Calculations on the band of the bend of OH bonded to Hf and Mo (mixed with the bend of OH bonded to two Hf; one mode per cell) at the reacting site after the step O-H* + MoO2Cl2 → O-MoO2Cl* + HCl on HfO2 (amorphous, surface OH: 6.7 nm⁻²) (supercell cross-section 1.2 nm²) with r2SCAN+rVV10 (remark: not checked against measurements; one small patch, and a learned potential made the glass; the product may have lower forms) yield an integrated IR absorption intensity per cell, polarised along the surface normal of 13 km/mol. With rev-vdW-DF2, we obtain for Al(C2H5)3/Al-terminated Al3Ti(110) with an F precoverage of 12.9 nm⁻² (cell cross-section 1.4 nm^2) (remark: the surface itself rearranges; the search may have missed a lower arrangement of the layer; may include a further rebuilding of the surface) a d_min(C–Al), adsorbate C to surface Al of 2.36 Å, a d_min(H–Al), adsorbate H to surface Al of 1.97 Å, a max. Al-C bond length (adsorbate) of 2.08 Å and a longest carbon-carbon bond length in the adsorbate of 1.54 Å.